Simulation summary

Compound	Symmetry	Method	Position of the reflectivity dip [nm]	Reflectance at the local minimum of the reflection spectrum [%]
Ni₄ZrMg	F-43m	r²SCAN	490	46
In₄AuCa	Pmma	r²SCAN	620	69
Ag₆La₅Ba	Cmmm	r²SCAN	630	48
NiCo₃Ti₄	R-3m	r²SCAN	570	44
α-tetragonal B	-	r²SCAN	520	16
Pt₃Mg₂Si₂	R3m	r²SCAN	400	34
NiSnSe4	C2/m	r2SCAN+rVV10	460	32
PdIn	C2/m	r²SCAN	520	49
Sn₄CsO₈	I4/m	r²SCAN	660	2
LaAsTe	P4/nmm	r2SCAN+rVV10	540	20
SnY₆As₃S₂	C2/m	r²SCAN	600	29
B2 YZn	Pm-3m	r²SCAN	390	46
Ru₄Ta₃Zr	Pmmm	r²SCAN	660	46
ordered Sc₃PTe₀.₅Se₁.₅	C2/m	r²SCAN	580	20
AuSbTeO₆	P-31c	r²SCAN	460	10
LaNiBi2	P4/nmm	r2SCAN+rVV10	460	39
Au₄ScCa	P4/mmm	r²SCAN	400	35
La₈As₃TeSe₄	R-3m	r2SCAN+rVV10	730	7
In₅HfMg₄	P4/mmm	r²SCAN	500	67
Ag2Zn9Al	P4/mmm	r²SCAN	470	75
Ba3PtIn3Sn2	P-62m	r²SCAN	520	49
Sc6FeSn2	P-62m	r²SCAN	400	38
InEu	P4/mmm	r²SCAN	740	47
ordered HfNi₂Ga₀.₅Al₀.₅	P-3m1	r²SCAN	620	39
BaZrAs2	R-3m	r2SCAN+rVV10	480	27
Al₂Zn₂Pr	I4/mmm	r²SCAN	530	55
InLa₂F₂	I4/mmm	r²SCAN	670	30
In₄AgPtSr₂	Amm2	r²SCAN	690	52
Co₃Fe₂	C2/m	r²SCAN	460	51
Zn₂Cu₃Sc	P6₃/mmc	r²SCAN	460	42
MnRuIrSi	F-43m	r²SCAN	440	46
Er3AlC	Pm-3m	r²SCAN	670	41